Simulation summary

orthorhombic K2TeS2 [Imm2, #44]
functional: r2SCAN+rVV10
density: 3.15 g cm⁻³
cohesive energy: 3.05 eV/atom

hexagonal CaIn2 [P63/mmc, #194]
functional: DFT (r2SCAN)
density: 5.54 g cm⁻³
formation energy ΔEcp relative to the most competing phases: -120 meV/atom
cohesive energy: 2.89 eV/atom
N(EF): 0.12 per eV per atom

tetragonal Zr4ON4 [I4/m, #87]
functional: DFT (r2SCAN)
density: 6.27 g cm⁻³
formation energy ΔEcp relative to the most competing phases: 77 meV/atom
cohesive energy: 7.09 eV/atom
N(EF): 0.22 per eV per atom

KNaSn2Br6 [R3]
functional: r2SCAN+rVV10
density: 3.73 g cm⁻³
formation energy ΔEcp relative to the most competing phases: 53 meV/atom
cohesive energy: 3.01 eV/atom

AlTeI [P21/c]
functional: optB86b-vdW
density: 4.38 g cm⁻³
formation energy ΔEcp relative to the most competing phases: -30 meV/atom

tetragonal SrBeSiO4 [I-4, #82]
functional: DFT (r2SCAN)
density: 3.58 g cm⁻³
formation energy ΔEcp relative to the most competing phases: 3 meV/atom
cohesive energy: 6.27 eV/atom

Na2TiBr6 [P-31m]
functional: DFT (r2SCAN)
density: 3.69 g cm⁻³
formation energy ΔEcp relative to the most competing phases: 73 meV/atom
cohesive energy: 3.14 eV/atom

cubic NiSb3 [Im-3, #204]
functional: DFT (r2SCAN)
density: 7.27 g cm⁻³
formation energy ΔEcp relative to the most competing phases: 15 meV/atom
cohesive energy: 3.20 eV/atom
N(EF): 0.63 per eV per atom

rhombohedral Pb4AlSb3O13 [R3m, #160]
functional: DFT (r2SCAN)
density: 8.38 g cm⁻³
formation energy ΔEcp relative to the most competing phases: -11 meV/atom
cohesive energy: 4.55 eV/atom
experimental value: Pb2Al0.5Sb1.5O6.5 (alloy, cubic, Fd-3m): density = 8.45 g/cm³ (powder, calculated from X-ray cell)

Na2ZnSiO4 [Pc]
functional: DFT (r2SCAN)
density: 3.39 g cm⁻³
formation energy ΔEcp relative to the most competing phases: -19 meV/atom
cohesive energy: 4.80 eV/atom
experimental value: density = 3.4 g/cm³ (single crystal)

trigonal CaNi2Ge2 [P-3m1, #164]
functional: DFT (r2SCAN)
density: 5.50 g cm⁻³
formation energy ΔEcp relative to the most competing phases: 203 meV/atom
cohesive energy: 4.18 eV/atom
N(EF): 0.43 per eV per atom

tetragonal TlCl [I41/amd, #141]
functional: r2SCAN+rVV10
density: 6.70 g cm⁻³
formation energy ΔEcp relative to the most competing phases: 21 meV/atom
cohesive energy: 3.03 eV/atom
experimental value: TlCl (CsCl type (B2), Pm-3m): density = 7 g/cm³; TlCl (Pm-3m): cohesive energy = 121.7 kcal/mol